DFT-r2SCAN run on Mg₅PtZn₄ in P4/mmm finished: absorption cross section per unit volume of a small sphere in water from 400 to 700 nm = 9.2 μm²/μm³, absorption cross section per unit volume of a small sphere in water from 700 to 1350 nm = 1.4 μm²/μm³